Computed values

a-InGaZnO4, O atom (bonded to 1 Ga and 2 Zn; to 2 Ga and 2 Zn without the defect; 2.67 Å from the defect) at an O vacancy (charge +2; the missing O was bonded to 1 In, 2 Ga and 1 Zn; nearest metals In at 2.3 Å, Zn at 2.3 Å, Ga at 2.4 Å, Ga at 2.7 Å and Ga at 2.9 Å)
functional: LAK on r²SCAN geometries
remark: such values missed their lab check; a learned potential made the glass; includes a lasting rearrangement of the glass
¹⁷O NMR quadrupolar coupling parameter C_Q: -2.84 MHz